First-principles data

Q: What does PBEsol give for a (110)-oriented AlMnNiRh surface (space group F-43m) (6.2 Å slab)?
A: The magnetic moment is 1.1 μ_B/atom.

Q: What does r²SCAN give for the (110) surface of CrZn4 (space group I4/m) (12.6 Å film)?
A: The magnetic moment is 0.7 μ_B/atom.

Task: estimate the LDA result for a 2D form of Br6CuPd (space group C2/m) (N = 2 layers).
Answer: magnetic moment 0.0 μ_B/atom

Q: What does HSE06 give for AlCoCu5 (space group I4mm)?
A: The magnetic moment is 0.3 μ_B/atom.

Q: What does LDA+U give for F5NiY (space group C2/c) (remark: not the ground state)?
A: The magnetic moment is 0.3 μ_B/atom.

Task: estimate the PBEsol result for Co8Pt3 (space group C2/m).
Answer: magnetic moment 1.3 μ_B/atom

Task: estimate the PBEsol+D3(BJ)-ATM result for a (11-20)-oriented Cu2P2U surface (space group P-3m1) (5.8 Å slab).
Answer: magnetic moment 0.4 μ_B/atom

Q: What does HSE06 give for MoWIr2Rh6Ni6 (space group I-42m) (remark: doubtful: the cell isn't fully relaxed)?
A: The magnetic moment is 0.6 μ_B/atom.